Computed values

DFT-PBEsol run on anatase TiO2 (space group I41/amd), -2% biaxial strain in the (100) plane finished: elastic strain energy = 9.631 meV/atom, mean in-plane stress (negative in compression) = -6.851 GPa
DFT-PBEsol run on NaAgAl2S4 (space group I-4), +1% biaxial strain in the (001) plane finished: elastic strain energy = 0.556 meV/atom, mean in-plane stress (negative in compression) = 0.411 GPa
LAK run on Pb3Sn3S4Se2 (space group P3m1), -1% uniaxial strain along [0001] (remark: doubtful: it relaxed to a cell whose proportions differ from the given one's by over 8%) finished: elastic strain energy = 0.183 meV/atom, stress along the uniaxial loading direction (positive for tension) = -0.178 GPa
DFT-PBEsol run on β-Ga2O3, +1% biaxial strain parallel to (001) finished: elastic strain energy = 2.159 meV/atom, mean in-plane stress (negative in compression) = 3.269 GPa
GAM run on Mg2SiO4 (space group Fd-3m), -1.5% uniaxial strain along [111] finished: elastic strain energy = 2.393 meV/atom, stress along the uniaxial loading direction (positive for tension) = -4.803 GPa
HISS run on CuSn4 (space group Ccce), +2% axial strain along [010] at fixed cross-section (remark: doubtful) finished: elastic strain energy = 3.308 meV/atom
PET-MAD-S 1.6 (machine-learned potential) run on Li2TlPO4 (space group I-42m), -1.5% axial strain along [100] at fixed cross-section finished: elastic strain energy = 0.790 meV/atom, stress along the uniaxial loading direction (positive for tension) = -1.450 GPa
PET-MAD-S 1.6 (machine-learned potential) run on Ag2PtF6 (space group R-3), +1.5% shear deformation between [1-100] and [0001] finished: elastic strain energy = 0.095 meV/atom, shear component of the stress tensor = 0.155 GPa
MACE-MPA-0 (machine-learned potential) run on NaLi2AcP2 (space group P-3m1), -3% biaxial strain parallel to (0001) finished: elastic strain energy = 12.90 meV/atom, mean in-plane stress (negative in compression) = -3.389 GPa
vdW-DF-cx run on Mg3ZnO4 (space group P-6m2), +3% axial strain along [11-20] at fixed cross-section finished: elastic strain energy = 5.308 meV/atom, stress along the uniaxial loading direction (positive for tension) = 4.841 GPa
DFT-r2SCAN run on Pb6CdSTe6 (space group R3m), biaxially strained by +1.5% in the (0001) plane, cell otherwise fixed finished: elastic strain energy = 4.525 meV/atom, mean in-plane stress (negative in compression) = 1.436 GPa
SevenNet-l3i5 (machine-learned potential) run on SiSn (space group Fmmm), +1.6% biaxial strain in the (010) plane, other dimensions held finished: elastic strain energy = 6.311 meV/atom, mean in-plane stress (negative in compression) = 2.095 GPa
rVV10 run on W3MoS3Se5 (space group P3m1), +1% biaxial strain in the (0001) plane finished: elastic strain energy = 2.811 meV/atom, mean in-plane stress (negative in compression) = 2.186 GPa
SevenNet-0 (machine-learned potential) run on HgZn4S5 (space group I-4), +0.8% biaxial strain in the (001) plane finished: elastic strain energy = 0.608 meV/atom, mean in-plane stress (negative in compression) = 0.564 GPa
r²SCAN-L run on hexagonal close-packed Al, +3.6% shear deformation between [1-100] and [0001] (remark: doubtful) finished: elastic strain energy = 2.483 meV/atom
DFT-PBEsol run on Pb4SnSe2Te3 (space group R3m), -1.5% biaxial strain parallel to (0001) finished: elastic strain energy = 3.016 meV/atom, mean in-plane stress (negative in compression) = -1.021 GPa
PET-OMat-S (machine-learned potential) run on Mo2Cr3Fe (space group R-3m), +3% axial strain in the [11-20] direction finished: elastic strain energy = 7.011 meV/atom, stress along the uniaxial loading direction (positive for tension) = 5.608 GPa
GFN1-xTB (tight binding) run on GaAl4P5 (space group I-4), biaxially strained by +1% in the (110) plane, cell otherwise fixed finished: elastic strain energy = 2.037 meV/atom, mean in-plane stress (negative in compression) = 1.507 GPa
PET-MAD-S 1.6 (machine-learned potential) run on hexagonal ZnTe (space group P6_3mc), biaxially strained by +1.5% in the (10-10) plane, cell otherwise fixed finished: elastic strain energy = 4.427 meV/atom, mean in-plane stress (negative in compression) = 1.593 GPa
DFT-r2SCAN run on BeO (space group P4_2/mnm), +1% axial strain along [001] at fixed cross-section finished: elastic strain energy = 0.906 meV/atom, stress along the uniaxial loading direction (positive for tension) = 4.668 GPa
rVV10 run on rock-salt PbSe (space group Fm-3m), +4.5% shear strain between [110] and [001] finished: elastic strain energy = 3.204 meV/atom, shear component of the stress tensor = 0.747 GPa
PET-OMAD-S (machine-learned potential) run on Sc5Al2N7 (space group R-3m), +1% biaxial strain in the (0001) plane finished: elastic strain energy = 3.229 meV/atom, mean in-plane stress (negative in compression) = 4.904 GPa
DFT-r2SCAN run on Al2NP (space group Pmc2_1), -3% biaxial strain parallel to (010) finished: elastic strain energy = 21.71 meV/atom, mean in-plane stress (negative in compression) = -7.919 GPa
DFT-r2SCAN run on Be3ZnSe4 (space group P-43m), +0.5% biaxial strain parallel to (110) finished: elastic strain energy = 0.439 meV/atom, mean in-plane stress (negative in compression) = 0.825 GPa
PET-OMAD-S+D3(BJ) (machine-learned potential) run on LiIO3 (space group P63), +1.6% biaxial strain in the (0001) plane finished: elastic strain energy = 2.617 meV/atom, mean in-plane stress (negative in compression) = 2.127 GPa
GAM run on ZrGeO4 (space group Cmmm), +1.5% biaxial strain parallel to (001) finished: elastic strain energy = 4.232 meV/atom, mean in-plane stress (negative in compression) = 4.376 GPa
DFT (LDA) run on InAl3As2Sb2 (space group R3m), biaxially strained by +3% in the (0001) plane, cell otherwise fixed finished: elastic strain energy = 20.66 meV/atom, mean in-plane stress (negative in compression) = 3.869 GPa
MACE-MPA-0 (machine-learned potential) run on BaCu2GeS4 (space group P3_121), +0.8% biaxial strain parallel to (0001) finished: elastic strain energy = 0.829 meV/atom, mean in-plane stress (negative in compression) = 0.741 GPa
r²SCAN+D3(BJ)-ATM run on KAsF4 (space group C2), +1.5% biaxial strain in the (001) plane, other dimensions held finished: elastic strain energy = 1.177 meV/atom, mean in-plane stress (negative in compression) = 0.717 GPa
DFT (LDA) run on ScAl3N4 (space group P3m1), +0.5% biaxial strain in the (0001) plane finished: elastic strain energy = 0.566 meV/atom, mean in-plane stress (negative in compression) = 1.714 GPa
rVV10 run on TiSnPtS6 (space group R3), -1.2% biaxial strain parallel to (0001) finished: elastic strain energy = 2.541 meV/atom, mean in-plane stress (negative in compression) = -1.602 GPa
DFT-r2SCAN run on Rb2NaInF6 (space group I4/m), +3.6% biaxial strain parallel to (110) (remark: doubtful) finished: elastic strain energy = 10.89 meV/atom, mean in-plane stress (negative in compression) = 2.682 GPa